With HSE06-D3(BJ)//r2SCAN+rVV10, we obtain for MoO2Br2 adsorbed on amorphous Ta₂O₅ with 4.7 OH per 100 Å² of surface (lateral cell area: 1.27 nm²) (remark: not checked against measurements; includes a surface proton's move; one patch of a glass that a learned potential made; the slab has a lower form) an adsorption energy of the intact molecule, negative when bound of -1.75 eV.
With HSE06-D3(BJ)//r2SCAN+rVV10, we obtain for methylsilane adsorbed on amorphous Si₃N₄ with 4.3 NH₂ and 4.3 NH per 100 Å² of surface (lateral cell area: 1.16 nm²) (remark: not checked against measurements; one patch of a glass that a learned potential made; the slab has a lower form) an adsorption energy of the intact molecule, negative when bound of -0.52 eV.